Calculated properties

Crystal	Symmetry	System	Functional	Remark	Result
zincite (ZnO)	-	Al-for-Zn substitution paired with a N-for-O substitution, charge 0, Cs symmetry, local vibrational mode: the 3rd highest of 9	DFT-r2SCAN	-	KE(defect Al)/KE(mode) 0.35; highest single-atom kinetic energy fraction of the mode among 3 O neighbors at 1.81 Å from the defect Al atom 0.31; mode kinetic energy fraction on O at 1.81 Å from the defect Al atom (2nd highest value among 3 such neighbors) 0.16; mode kinetic energy fraction on O at 1.81 Å from the defect Al atom (3rd highest value among 3 such neighbors) 0.07; vibration angle of the defect's Al atom with respect to the c-axis 22 deg
monoclinic HfO$_2$	P2$_1$/c	Ba-for-Hf substitution paired with a C-for-O substitution, charge +2, at a 3-fold site of O, C1 symmetry, local vibrational mode: the 3rd highest of 3	DFT-r2SCAN	the structure may be metastable in r2SCAN; may lie within the host's longitudinal optical band	mode kinetic energy fraction on O at 1.29 Å from the defect's C 0.42; mode kinetic energy fraction on O at 1.33 Å from the defect's C 0.40; KE(defect C)/KE(mode) 0.12
corundum (Al$_2$O$_3$)	-	C-for-Al substitution paired with an Y-for-Al substitution, charge +1, C1 symmetry, local vibrational mode: the 2nd highest of 3	DFT-r2SCAN	-	KE(defect C)/KE(mode) 0.75; mode kinetic energy fraction on O at 1.30 Å from the defect's C 0.13; mode kinetic energy fraction on O at 1.29 Å from the defect C atom (higher value of 2 such neighbors) 0.07; fractional contribution to the mode's kinetic energy from the smaller contributor of 2 oxygen atoms 1.29 Å from the defect's carbon 0.03; vibration angle of the defect's C atom with respect to the c-axis 89 deg
3C-SiC	-	C on the Si site, 3C polytype, charge 0, Td symmetry, local vibrational mode: the highest of 2, mostly of atoms other than the defect's C, in a phonon gap	DFT-r2SCAN	-	highest proportion of the mode's vibrational kinetic energy localised on any one of the 4 C neighbours 1.68 Å from the C of the defect 0.19; 2nd largest fractional contribution to the kinetic energy of the mode among the 4 carbon atoms 1.68 Å from the defect's carbon atom 0.15; KE_atom/KE_mode for C at 1.68 Å from the defect C (rank 3 of 4 such atoms, largest share first) 0.15; proportion of the mode's vibrational kinetic energy carried by one C neighbour 1.68 Å from the C of the defect (4th highest of 4 such neighbours) 0.14
diamond-cubic Ge	-	lattice vacancy paired with a H interstitial, at the measured lattice, charge -3, C3v symmetry, local vibrational mode: the 2nd highest of 2, a bend or wag of H across its bond to Ge, 2-fold degenerate	DFT-r2SCAN	the cell may be too small; less sure, as it changed much in a smaller cell	KE(defect H)/KE(mode) 0.94; kinetic energy distribution (KED) fraction for one germanium atom 1.54 Å from the defect's hydrogen 0.02
HfZrO4	Pc	C on O's site next to Sr on Hf's site, polar orthorhombic phase, Hf and Zr in alternate (001) planes, charge +4, at a 3-fold site of O, C1 symmetry, local vibrational mode: the highest of 5, mainly a stretch of O-C	DFT-r2SCAN	the structure changed as it relaxed	KE(defect C)/KE(mode) 0.73; mode kinetic energy fraction on O at 1.27 Å from the defect's C 0.20; mode kinetic energy fraction on O at 1.28 Å from the defect's C 0.04; mode kinetic energy fraction on O at 1.29 Å from the defect's C 0.03
α-quartz SiO$_2$	-	C-for-O substitution paired with a C-for-Si substitution, charge +1, C1 symmetry, local vibrational mode: the 3rd highest of 3	DFT-r2SCAN	may lie within the host's longitudinal optical band	mode kinetic energy fraction on O at 1.35 Å from the defect's C 0.37; mode kinetic energy fraction on the defect C with the longer nearest-neighbor C–O distance 0.33; proportion of the vibrational mode's kinetic energy carried by the defect C with the smaller separation from its closest O 0.09; mode kinetic energy fraction on O at 1.28 Å from the defect C atom (higher value of 2 such neighbors) 0.03; fractional contribution to the mode's kinetic energy from the smaller contributor of 2 oxygen atoms 1.28 Å from the defect's carbon 0.03; polar angle of the atomic motion, measured from c, for the defect C with the larger minimum C–O separation 63 deg
cubic Y$_2$O$_3$	Ia$\bar{3}$	Si-for-Y substitution paired with a missing Y atom, charge -2, C1 symmetry, local vibrational mode: the 2nd highest of 4, mainly a stretch of O-Si	DFT-r2SCAN	-	highest single-atom kinetic energy fraction of the mode among 3 O neighbors at 1.69 Å from the defect Si atom 0.46; KE(defect Si)/KE(mode) 0.36; mode kinetic energy fraction on O at 1.69 Å from the defect Si atom (2nd highest value among 3 such neighbors) 0.06; mode kinetic energy fraction on O at 1.69 Å from the defect Si atom (3rd highest value among 3 such neighbors) 0.05; angle between ⟨110⟩ and the displacement of the defect Si atom 6 deg
beta-Si$_3$N$_4$	-	C-for-Si substitution paired with a missing N atom, charge +1, Cs symmetry, local vibrational mode: the highest of 2, mainly a stretch of N-C	DFT-r2SCAN	-	KE(defect C)/KE(mode) 0.63; mode kinetic energy fraction on N at 1.38 Å from the defect's C 0.24; mode kinetic energy fraction on N at 1.40 Å from the defect C atom (higher value of 2 such neighbors) 0.03; fractional contribution to the mode's kinetic energy from the smaller contributor of 2 nitrogen atoms 1.40 Å from the defect's carbon 0.03; vibration angle of the defect's C atom with respect to the c-axis 89 deg
InGaZnO$_4$	P2/m	Si-for-Ga substitution paired with a Si-for-Ga substitution, Ga and Zn ordered in rows, charge +2, Ci but nearly C2h symmetry, local vibrational mode: the 7th highest of 8	DFT-r2SCAN	-	mode kinetic energy fraction on O at 1.62 Å from the defect Si atom (higher value of 2 such neighbors) 0.06; fractional contribution to the mode's kinetic energy from the smaller contributor of 2 oxygen atoms 1.62 Å from the defect's silicon 0.04
wurtzite GaN	-	Sn-for-Ga substitution paired with a H interstitial, charge 0, Cs symmetry, local vibrational mode: the highest of 3, mainly a stretch of Sn-H	DFT-r2SCAN	-	KE(defect H)/KE(mode) 0.98; vibration angle of the defect's H atom with respect to the c-axis 73 deg
MgO	Fm-3m	B on Mg's site next to interstitial H, charge +2, Cs symmetry, local vibrational mode: the 3rd highest of 7	DFT-r2SCAN	-	KE(defect B)/KE(mode) 0.73; mode kinetic energy fraction on O at 1.40 Å from the defect B atom (higher value of 2 such neighbors) 0.11; fractional contribution to the mode's kinetic energy from the smaller contributor of 2 oxygen atoms 1.40 Å from the defect's boron 0.11; angle between ⟨110⟩ and the displacement of the defect B atom 1 deg
diamond cubic Si	Fd-3m	interstitial C next to interstitial H, charge 0, C1 symmetry, local vibrational mode: the 6th highest of 7	DFT-r2SCAN	-	kinetic energy distribution (KED) fraction for one silicon atom 1.83 Å from the defect's carbon 0.29; mode kinetic energy fraction on the top contributor of 3 nearby Si atoms 0.15; KE(defect C)/KE(mode) 0.13; kinetic energy distribution (KED) fraction for one silicon atom 1.91 Å from the defect's carbon 0.11; kinetic energy distribution (KED) fraction for one silicon atom 1.89 Å from the defect's carbon 0.10; fractional contribution of a nearby silicon atom to the kinetic energy of the mode (2nd highest of 3 such contributions) 0.09
β-Ga$_2$O$_3$	-	Si-for-Ga substitution, charge +1, at a 4-fold site of Ga, Cs symmetry, local vibrational mode: the highest of 4, mainly a stretch of O-Si	DFT-r2SCAN	-	mode kinetic energy fraction on O at 1.65 Å from the defect's Si 0.43; KE(defect Si)/KE(mode) 0.37; mode kinetic energy fraction on O at 1.66 Å from the defect's Si 0.07
ZB InP	-	P on the In site paired with a Si-for-In substitution, charge +1, Cs symmetry, local vibrational mode: the 5th highest of 10 found about its light atoms	DFT-r2SCAN	the defect has a further local mode, which wasn't calculated; further local modes may be missing	KE(defect P)/KE(mode) 0.45; fractional contribution to the mode's kinetic energy from one P neighbor 2.29 Å from the defect P (top contributor of 2 such neighbors) 0.23; fractional contribution to the mode kinetic energy from the lesser contributor of 2 phosphorus atoms 2.29 Å from the defect's phosphorus 0.23; fraction of the mode's kinetic energy on one P atom 2.27 Å from the defect P atom 0.05; angle between ⟨110⟩ and the displacement of the defect P atom 3 deg
cassiterite (SnO$_2$)	-	missing Sn atom paired with a H interstitial, charge -3, C1 but nearly Cs symmetry, local vibrational mode: the 2nd highest of 3 found about its light atoms, a bend or wag of H across its bond to O	DFT-r2SCAN	further local modes may be missing	KE(defect H)/KE(mode) 0.88; mode kinetic energy fraction on O at 0.98 Å from the defect's H 0.11; vibration angle of the defect's H atom with respect to the c-axis 61 deg
diamond (C)	-	substitutional N impurity paired with a H interstitial, charge 0, C3v symmetry, local vibrational mode: the 2nd highest of 2, a bend or wag of H across its bonds to C and N, 2-fold degenerate	DFT-r2SCAN	-	KE(defect H)/KE(mode) 0.69; mode kinetic energy fraction on the top contributor of 3 nearby C atoms 0.06; fractional contribution of a nearby carbon atom to the kinetic energy of the mode (2nd highest of 3 such contributions) 0.06; fractional contribution of a nearby carbon atom to the kinetic energy of the mode (3rd highest of 3 such contributions) 0.06; kinetic energy distribution (KED) fraction for one carbon atom 1.04 Å from the defect's hydrogen 0.04
monoclinic ZrO2	P21/c	Cl on O's site next to N on O's site, charge +3, at a 3-fold site of O, C1 symmetry, local vibrational mode: the only one, mainly a stretch of O-N	DFT-r2SCAN	-	KE(defect N)/KE(mode) 0.55; mode kinetic energy fraction on O at 1.38 Å from the defect's N 0.44
zinc-blende AlAs	F-43m	O on As's site next to interstitial H, charge 0, Cs symmetry, local vibrational mode: the 4th highest of 10 found about its light atoms	DFT-r2SCAN	further local modes may be missing	KE(defect O)/KE(mode) 0.68; mode kinetic energy fraction on Al at 1.88 Å from the defect O atom (higher value of 2 such neighbors) 0.10; fractional contribution to the mode's kinetic energy from the smaller contributor of 2 aluminum atoms 1.88 Å from the defect's oxygen 0.10; KE(defect H)/KE(mode) 0.09; angle between ⟨110⟩ and the displacement of the defect O atom 0 deg
zircon (ZrSiO$_4$)	-	missing O atom paired with a H interstitial, charge -1, C1 symmetry, local vibrational mode: the highest of 2	DFT-r2SCAN	-	KE(defect H)/KE(mode) 0.97; vibration angle of the defect's H atom with respect to the c-axis 77 deg
2H-MoS$_2$	P6$_3$/mmc	C-for-S substitution paired with a H interstitial, 2H polytype, at the measured lattice, charge -1, C3v symmetry, local vibrational mode: the 3rd highest of 5	DFT-r2SCAN	-	KE(defect C)/KE(mode) 0.83; KE(defect H)/KE(mode) 0.07; fraction of the mode's kinetic energy on a Mo atom 2.12 Å from the defect's C atom (largest fraction among 3 such atoms) 0.03; fraction of the mode's kinetic energy on a Mo atom 2.12 Å from the defect's C atom (2nd largest fraction among 3 such atoms) 0.03; mode KE fraction on one Mo at 2.12 Å from defect C (3rd highest of 3 values) 0.03; vibration angle of the defect's C atom with respect to the c-axis 0 deg
bixbyite In$_2$O$_3$	-	C-for-O substitution paired with a C-for-O substitution, charge +4, C1 symmetry, local vibrational mode: the 6th highest of 6 found about its light atoms	DFT-r2SCAN	further local modes may be missing	mode kinetic energy fraction on O at 1.34 Å from the defect C atom (higher value of 2 such neighbors) 0.37; fractional contribution to the mode's kinetic energy from the smaller contributor of 2 oxygen atoms 1.34 Å from the defect's carbon 0.34; fraction of the mode's kinetic energy localized on the defect's C atom nearest to C 0.18; mode localization (kinetic energy fraction) on the defect's C atom closest to O 0.08